## bare (111)-oriented copper surface, surface Cu atom (bonded to H and 9 Cu; level with the adsorbate-free surface's top heavy atom; one of 2 alike) beside the adsorbed product of the step OH* → O* + H* (earlier: OH is adsorbed alone), surface coverage 1.14 nm⁻²
r²SCAN ΔSCF on r²SCAN+rVV10 geometries results
remark: the product may have lower forms
Cu 2p3/2 BE (vs. E_F, one-point calibration to experiment): 932.70 eV
Cu 2p3/2 chemical shift referenced to the substrate's own Cu 2p3/2 line: -0.10 eV
Cu 2p3/2 initial-state shift vs. the substrate line: -0.11 eV
relaxation contribution to the Cu 2p3/2 chemical shift with respect to the substrate peak: 0.01 eV